compound	system	theory	remark	result
bare Cu(111) slab	reaction C4H7O2* + H2O → nPrCOOH + OH* at a full inhibitor layer of butanoic acid (bound by nPrCOOH → C4H7O2* + ½ H2; 6.1 per nm²), simulation cell cross-section 1.48 nm²	r2SCAN+rVV10	-	Bader atomic charge of the H atom taking part in the reaction, at the transition state 0.64 e
bare Ru(0001) slab	reaction CoCp2 → C10H9Co* + H* (by C-H scission; CoCp2 = bis(cyclopentadienyl)cobalt) at a full inhibitor layer of bis(dimethylamino)dimethylsilane (bound by SiMe2(NMe2)2 → SiC6H17N2* + ½ H2; 1.9 per nm²), less one molecule per cell,, simulation cell cross-section 1.57 nm²	r2SCAN+rVV10	not checked against measurements	apparent activation energy relative to the separated reactants -1.13 eV; barrier height measured from the adsorbed state 0.31 eV; increase in TS energy caused by the inhibitor, relative to the uninhibited surface, each at its best site 0.49 eV; E(adsorbed products) − E(separated reactants) -2.01 eV
a-HfO2 slab with 6.7 surface OH per nm²	reaction [C4H9S]* + HfCp(OMe)3 → OMe* + [C4H9S]Hf(C5H5)(OMe)2 (HfCp(OMe)3 = (cyclopentadienyl)trimethoxohafnium) at a full inhibitor layer of butanethiol (bound by BuSH + OH* → C4H9S* + H2O; 3.3 per nm²), less one molecule per cell,, simulation cell cross-section 1.19 nm²	rev-vdW-DF2//r2SCAN+rVV10	not checked against measurements; one patch of a glass that a learned potential made	ΔEr for non-interacting reactants going to non-interacting products 1.16 eV
bare Pt(111) slab	reaction [C2H3O2]* + MoO2Cl2 → Cl* + [C2H3O2]MoO2Cl* at a full inhibitor layer of acetic acid (bound by AcOH → C2H3O2* + ½ H2; 7.2 per nm²), 1.67 nm² supercell, gas pressure 10 Pa	transition-state theory on rev-vdW-DF2//r2SCAN+rVV10	not checked against measurements; a product has no bond to the surface, and might desorb; the product can fall back, so it assumes a further step that takes 1 s; with estimated vibrations	log10 of the net rate per site in s⁻¹ at 250 °C, ignoring competing reactions -12.9; log10 of the net rate per site in s⁻¹ at 400 °C, ignoring competing reactions -10.6; log10 of the net rate per site in s⁻¹ at 550 °C, ignoring competing reactions -10.8
amorphous Si3N4 with 4.3×10¹⁴ cm⁻² NH2 and 4.3×10¹⁴ cm⁻² NH	tetrakis(dimethylamido)hafnium adsorbed on a full inhibitor layer of 1,2-ethanedithiol (bound by ethanedithiol + NH2* → C2H5S2* + NH3; 3.4 per nm²), less one molecule per cell,, 1.16 nm² supercell, gas pressure 10 Pa	transition-state theory on rev-vdW-DF2//r2SCAN+rVV10	not checked against measurements; one patch of a glass that a learned potential made; the reference layer relaxed to a lower form; the slab has a lower form; with estimated vibrations	log10 of the equilibrium fractional coverage by the intact molecule at 250 °C, ignoring reactions -9.4
amorphous SiO2 with 4.1 OH per nm²	reaction O-H* + Mo(MeCp)(CO)2(NO) → O-Mo(CO)2(NO)* + MeCpH (Mo(MeCp)(CO)2(NO) = dicarbonyl(methylcyclopentadienyl)(nitrosyl)molybdenum) at a full inhibitor layer of (dimethylamino)trimethylsilane (bound by SiMe3(NMe2) + H* → SiC3H9* + C2H7N; 2.8 per nm²), less one molecule per cell,, 1.45 nm² cell, gas at 10 Pa	transition-state theory on rev-vdW-DF2//r2SCAN+rVV10	not checked against measurements; from a constrained structure, not a true saddle; one patch of a glass that a learned potential made; the slab has a lower form; with estimated vibrations	kB T² d ln k/dT for the reaction from the adsorbed state at 250 °C 1.34 eV; log10 of the rate constant from the adsorbed state in s⁻¹ at 250 °C -0.1; log10 of the reaction probability per surface collision at 250 °C -12.7
bare W(110) slab	reaction [C6H5N]H* + Hf(NMe2)4 → [C6H5N]Hf(NMe2)3* + HNMe2 (Hf(NMe2)4 = tetrakis(dimethylamido)hafnium) at a full inhibitor layer of aniline (bound by aniline → C6H6N* + ½ H2; 2.7 per nm²), less one molecule per cell,, simulation cell cross-section 1.48 nm²	r2SCAN+rVV10	-	Bader atomic charge of the H atom taking part in the reaction, at the transition state 0.49 e; Bader atomic charge of the Hf atom taking part in the reaction, at the transition state 2.38 e
pristine TiN(100)	reaction [C6H13BO2]* + Ru(tmm)(CO)3 → [C6H13BO2]Ru(tmm)(CO)2* + CO (Ru(tmm)(CO)3 = tricarbonyl(trimethylenemethane)ruthenium) at a full inhibitor layer of pinacolborane (bound by HBpin → HBpin*; 2.2 per nm²), less one molecule per cell,, 1.78 nm² supercell, gas pressure 10 Pa	transition-state theory on r2SCAN+rVV10	not checked against measurements; from a constrained structure, not a true saddle; its electronic state is in doubt; the final products' energy is unknown; with estimated vibrations	log10 of the net rate per site in s⁻¹ at 150 °C, ignoring competing reactions -19.5; log10 of the net rate per site in s⁻¹ at 250 °C, ignoring competing reactions -16.2; log10 of the net rate per site in s⁻¹ at 350 °C, ignoring competing reactions -13.9
non-crystalline Al2O3 with an areal fluorine density of 7.2 atoms nm⁻²	tricarbonyl(2,3-dimethylbutadiene)ruthenium adsorbed, simulation cell cross-section 1.11 nm²	transition-state theory on r2SCAN+rVV10	not checked against measurements; one patch of a glass that a learned potential made; the slab has a lower form	Arrhenius activation energy Ea,des for desorption of the intact molecule, T = 250 °C 1.11 eV; log10 of the pre-exponential for desorption of the adsorbed molecule without reaction, in s⁻¹, at 250 °C 18.6; log10 of the rate constant for non-dissociative desorption in s⁻¹ at 150 °C 5.3; log10 of the rate constant for non-dissociative desorption in s⁻¹ at 250 °C 7.9; log10 of the rate constant for non-dissociative desorption in s⁻¹ at 350 °C 9.6; log10 of the rate constant for non-dissociative desorption in s⁻¹ at 450 °C 10.8
2×1 reconstruction of the Si0.5Ge0.5 (100) surface terminated with one hydrogen per dimerized atom	reaction Ge-H* + Si3H8 → Ge-SiH2(SiH3)* + SiH4, simulation cell cross-section 1.22 nm²	rev-vdW-DF2//r2SCAN+rVV10	not checked against measurements; one random arrangement of the alloy	E(adsorbed products) − E(separated reactants) -0.71 eV; ΔEr for non-interacting reactants going to non-interacting products -0.55 eV; reaction energy for desorption of the gaseous product 0.16 eV
bare Mo(110) slab	reaction [C4H9S]* + Si(OH)(OtBu)3 → OH* + [C4H9S]Si(OtBu)3 (Si(OH)(OtBu)3 = tris(tert-butoxy)(hydroxy)silane) at a full inhibitor layer of butanethiol (bound by BuSH → C4H9S* + ½ H2; 5.9 per nm²), less one molecule per cell,, simulation cell cross-section 1.54 nm²	rev-vdW-DF2//r2SCAN+rVV10	not checked against measurements; a surface atom is drawn up, over an unknown barrier; from a constrained structure, not a true saddle	apparent activation energy relative to the separated reactants 7.26 eV; barrier height measured from the adsorbed state 7.95 eV